Simulation summary

Within HSE06@PBE, a (110)-oriented zinc chloride surface (space group I-42d, no. 122) (8.3 Å film) is found to have a calculated smallest direct gap of 5.188 eV.
LaFe2Ge2 (space group I4/mmm, no. 139) was studied in DFT (PBEsol), where its density of states within about 0.2 eV of the Fermi level equals 0.765 states/eV per atom.
Within DFT (r2SCAN), a (10-10) film of zinc sulphide (about 13 Å thick) is found to have an ionization energy of 6.28 eV.
The (11-20) surface of Na3ClI2 (space group P-3m1) (8.8 Å film) was studied in DFT (PBE), where its mean distance to the nearest neighbour equals 2.919 Å, its distance between the film's outermost nuclei equals 7.226 Å and its shortest distance between two atoms equals 2.724 Å.
A (111) film of nickel (about 12 Å thick) was studied in DFT (PBEsol), where its density of states within about 0.2 eV of the Fermi level equals 1.818 states/eV per atom, its spin polarisation near the Fermi level equals -81.24 % and its largest spin moment on one atom equals 0.740 μB.
Within MACE-MPA-0 (machine-learned potential), Ru2CoNi (space group Pmmm, no. 47) is found to have a formation energy of 0.18 eV per atom.
Within DFT (PBE), tetragonal hafnia is found to have a formation energy of -3.49 eV per atom. Experimentally, HfO2 (phase not stated) has a formation enthalpy of -1113 kJ/mol, or -3.845 eV/atom (298 K).
Within PET-OMAD-S (machine-learned potential), Mg2Hg2SeTe3 (space group Pm) is found to have a volume of 32.4 Å³ per atom.